The reaction H2O(g) → OH* + H* (dissociative adsorption; OH goes to the Si atom and H to the Ge atom) at neighbouring atoms of two dimers in one row (bare Si and bare Ge) on clean Si(001)-2×1 (2.36 nm² cell) was studied in HSE06-D3(BJ)//r2SCAN+rVV10 (remark: not checked against measurements; the path was followed in a higher electronic state), where its reaction energy from separated reactants to product equals -1.94 eV. the Σ5 (001) twist grain boundary in L12 Al3Sc was studied in DFT-r2SCAN, where its min. Al-Al interatomic distance, d_min equals 2.59 Å, its shortest Al–Sc interatomic distance equals 2.82 Å and its min. Sc-Sc interatomic distance, d_min equals 3.96 Å. The reaction Si-O + H2O → Si-OH + H-O of one molecule with one Si-O bond in amorphous phase of Si4O5N2 (single typical site: bond length 1.61 Å, Si under attack with 3 O and 1 N neighbors, departing O with 2 Si neighbors and a bond angle of 149°) was studied in transition-state theory on r2SCAN+rVV10 (remark: not checked against measurements; a learned potential made the glass; no tunnelling or back reaction), where its log10(A/s⁻¹) at 900 °C (ZPE term included in A) equals 12.0. The reaction Si-Si + H2O → Si-OH + H-Si of one molecule with one Si-Si bond in amorphous hydrogenated silicon with 10 at.% hydrogen content (simulated as H12Si108) (cleaving one typical 2.37 Å bond, attacked Si 4-fold and leaving Si 4-fold coordinated by Si, angles to the bond at the leaving atom 90°, 96° and 116°) was studied in rev-vdW-DF2 on r2SCAN+rVV10 geometries (remark: barely checked against measurements; a learned potential made the glass; some cells of the glass have a lower form; probably about 0.2 eV too low, to judge by coupled cluster on molecules; the highest of 2 saddles; a higher saddle may lie on the way), where its energy of the activated complex relative to the free gas and the bare glass equals 2.51 eV. the gas-phase reaction MoCp2Cl2 → MoCp2Cl + Cl was studied in r2SCAN+rVV10//PBE0-D3(BJ) (remark: not checked against measurements), where its molar enthalpy of reaction at 298 K equals 292.4 kJ mol⁻¹. An O atom (bonded to 1 In, 1 Ga and 1 Zn; 2.82 Å from the defect) at an O vacancy (charge 0; the missing O was bonded to 2 In and 1 Zn; nearest metals Zn at 1.7 Å, In at 1.9 Å, In at 2.4 Å, Zn at 2.9 Å and Zn at 3.1 Å) in amorphous InGaZnO4 quenched at 270 K/ps was studied in DFT-r2SCAN (remark: such values missed their lab check; a learned potential made the glass), where its ¹⁷O quadrupole coupling C_Q (eQV_zz/h) equals 5.26 MHz and its electric field gradient asymmetry parameter equals 0.50. AuCu3-type YIn3 was studied in RPBE (remark: not checked against measurements), where its product of bulk resistivity and electron mean free path, ρ₀λ, for constant mean free path equals 11.7 ×10⁻¹⁶ Ω m². OH⁻-mediated Si–N bond breaking in the Si(OH)2F-NHSiH3 cluster model of silicon nitride in water (3 extra explicit H2O, [etchant] = 1 M, associative pathway) was studied in ωB97M-V/C-PCM//B3LYP-D4 (remark: this method missed its lab check; in ωB97M-V/SMD it lies below a neighboring minimum, so is no barrier from that side), where its Gibbs free energy of TS3 (H transfer) relative to the separated reactants at 25 °C equals 14.5 kJ mol⁻¹. A Si dangling bond (backed by two Si and one Ge, a centre of the Pb family) near the interface of SiO2 on Si0.75Ge0.25(001) strained to Si (0.9 Å into the Si0.75Ge0.25 from interface 1, total charge 0, reaction: Si-Cl + H2O → Si-OH + HCl) was studied in r2SCAN+rVV10 (remark: one path at one site in one model; not checked against measurements), where its relative energy of the initial configuration (zero: neutral passivated defect alone + gaseous H2O) equals -0.14 eV, its transition-state energy relative to the isolated neutral passivated site and gas-phase H2O equals 0.53 eV and its relative energy of the final state (zero = neutral passivated site alone + H2O gas) equals 0.35 eV. A C atom (bonded to 3 Si at 1.79 to 1.80 Å; 0.0 Å from the defect's centre; 0.7 Å into the 4H-SiC from the interface) at a C dangling bond (backed by three Si) (charge -1; 0.7 Å into the 4H-SiC from the interface) in a stack of nitrided 4H-SiC(11-20)/SiO2 stack was studied in r2SCAN ΔSCF on HSE06 geometries (remark: atoms' shifts narrowly missed their lab check; one small model of the interface), where its C 1s CLS vs. the same atom with the defect absent equals -2.50 eV. Ru (P63/mmc) (in tension along [10-11], other stresses relaxed) was studied in RPBE, where its true stress in tension at 10% strain equals 26.1 GPa, its true stress in tension at 10.6% strain equals 25.4 GPa, its true stress in tension at 11.2% strain equals 22.8 GPa and its true stress in tension at 12.5% strain equals -21.1 GPa. gaseous GeOBr⁻ (singlet, anion of: bromooxogermanium) was studied in ωB97X-D3(BJ), where its zero-point energy correction equals 0.081 eV.